Simulation summary

| compound | symmetry | method | refractive index at long wavelengths | electronic permittivity | refractive index at 589 nm | birefringence at long wavelengths | birefringence at 589 nm | Abbe number |
|---|---|---|---|---|---|---|---|---|
| C$_{20}$H$_{18}$Br$_2$O$_4$ | P$\bar{1}$, No. 2 | r2SCAN+rVV10 shifted to the HSE06 gap | 1.81 | 3.26 | 1.87 | 0.259 | 0.318 | 16 |
| Ga1 Li3 O4 Rb2 | Ibam, No. 72 | r2SCAN shifted to the HSE06 gap | 1.68 | 2.83 | 1.70 | 0.002 | 0.002 | 46 |
| Nd(HSeO$_3$)(SeO$_3$)·2H$_2$O | P2$_1$2$_1$2$_1$, No. 19 | r2SCAN+rVV10 shifted to the HSE06 gap | 1.74 | 3.02 | 1.76 | 0.022 | 0.023 | 44 |
| Bi1 Br1 Cu3 O8 Se2 | Pmmn, No. 59 | r2SCAN+rVV10 shifted to the HSE06 gap | 2.05 | 4.21 | 2.12 | 0.079 | 0.103 | 17 |